First-principles data

Compound; Space group; System; Method; Remark; Longest distance from Fe to its first shell of neighbours [Å]; Strain normal to the (100) plane [%]
Fe₁₃Ni; #38; +0.75% biaxial strain parallel to (100); DFT-PBEsol; doubtful; 2.522; -0.300